ScNiGa3 (Pnma) by r²SCAN → mean Bader charge (Sc) 1.51 e, mean Bader charge (Ni) -0.78 e, mean Bader charge (Ga) -0.24 e
Br3ClCuFe (P1, No. 1) by r2SCAN+U+rVV10 → mean Bader charge (Cu) 0.65 e, mean Bader charge (Fe) 1.42 e, mean Bader charge (Br) -0.49 e, mean Bader charge (Cl) -0.59 e
C7H6N2O3 (P2_1/c, No. 14) by r2SCAN+rVV10 → mean Bader charge (C) 0.13 e, mean Bader charge (H) 0.19 e, mean Bader charge (O) -0.59 e, mean Bader charge (N) -0.15 e
Cl3CuLi2 (Imm2, No. 44) by r²SCAN → mean Bader charge (Li) 0.90 e, mean Bader charge (Cu) 0.64 e, mean Bader charge (Cl) -0.81 e
Pt7Zn3 (C2/m, No. 12) by r²SCAN → mean Bader charge (Pt) -0.32 e, mean Bader charge (Zn) 0.75 e
BeHgSe2 (P-4m2, No. 115) by r²SCAN → mean Bader charge (Hg) 0.43 e, mean Bader charge (Be) 1.64 e, mean Bader charge (Se) -1.03 e
Cl3NaV (C2/c, No. 15) by r2SCAN+U → mean Bader charge (Na) 0.89 e, mean Bader charge (V) 1.45 e, mean Bader charge (Cl) -0.78 e
GaMg3Rh2Y3 (P-62m, No. 189) by r²SCAN → mean Bader charge (Y) 1.55 e, mean Bader charge (Mg) 1.39 e, mean Bader charge (Rh) -2.90 e, mean Bader charge (Ga) -3.01 e
C12H11N3O (P2_1, No. 4) by r2SCAN+rVV10 → mean Bader charge (C) 0.07 e, mean Bader charge (H) 0.14 e, mean Bader charge (O) -0.60 e, mean Bader charge (N) -0.62 e
GaNb2S4 (Imm2, No. 44) by r²SCAN → mean Bader charge (Ga) 0.69 e, mean Bader charge (Nb) 1.63 e, mean Bader charge (S) -0.99 e
In4La2Mg3 (Cmce, No. 64) by r²SCAN → mean Bader charge (La) 1.26 e, mean Bader charge (Mg) 1.32 e, mean Bader charge (In) -1.62 e
Ga4Ir2La3 (C2/m, No. 12) by r²SCAN → mean Bader charge (La) 1.39 e, mean Bader charge (Ir) -1.41 e, mean Bader charge (Ga) -0.34 e
AsBaBrSr (R3m, No. 160) by r2SCAN+rVV10 → mean Bader charge (Ba) 1.35 e, mean Bader charge (Sr) 1.46 e, mean Bader charge (As) -1.94 e, mean Bader charge (Br) -0.87 e
Zn4In (Cmcm) by r²SCAN → mean Bader charge (Zn) -0.03 e, mean Bader charge (In) 0.14 e
SrMn2C2 (I4/mmm) by r²SCAN → mean Bader charge (Sr) 1.41 e, mean Bader charge (Mn) 0.84 e, mean Bader charge (C) -1.55 e
InN2SnTi4 (P-6m2, No. 187) by r²SCAN → mean Bader charge (Ti) 1.42 e, mean Bader charge (In) -0.87 e, mean Bader charge (Sn) -0.93 e, mean Bader charge (N) -1.95 e
Ni3Pt4Ta2 (C2/m, No. 12) by r²SCAN → mean Bader charge (Ta) 1.67 e, mean Bader charge (Ni) -0.04 e, mean Bader charge (Pt) -0.81 e
CaF2KMg5NaO22Si8 (C2, No. 5) by r²SCAN → mean Bader charge (K) 0.89 e, mean Bader charge (Na) 0.90 e, mean Bader charge (Ca) 1.64 e, mean Bader charge (Mg) 1.77 e, mean Bader charge (Si) 3.33 e, mean Bader charge (O) -1.69 e
Al8AuY2 (P4/mmm, No. 123) by r²SCAN → mean Bader charge (Y) 1.27 e, mean Bader charge (Au) -3.83 e, mean Bader charge (Al) 0.16 e
C8H12BrN3O3S (P2_1, No. 4) by r2SCAN+rVV10 → mean Bader charge (C) 0.67 e, mean Bader charge (H) 0.24 e, mean Bader charge (O) -1.18 e, mean Bader charge (N) -1.31 e, mean Bader charge (S) 0.02 e, mean Bader charge (Br) -0.74 e
In2Mg8Ru (Immm, No. 71) by r²SCAN → mean Bader charge (Mg) 1.40 e, mean Bader charge (Ru) -5.71 e, mean Bader charge (In) -2.76 e
Mo5SiTa6 (Immm, No. 71) by r²SCAN → mean Bader charge (Ta) 0.64 e, mean Bader charge (Mo) -0.56 e, mean Bader charge (Si) -1.05 e
C2H4ONF (P-1, No. 2) by r2SCAN+rVV10 → mean Bader charge (C) 1.04 e, mean Bader charge (H) 0.31 e, mean Bader charge (O) -1.27 e, mean Bader charge (N) -1.35 e, mean Bader charge (F) -0.68 e
CdHgSr (P-6m2, No. 187) by r²SCAN → mean Bader charge (Sr) 1.38 e, mean Bader charge (Hg) -0.97 e, mean Bader charge (Cd) -0.42 e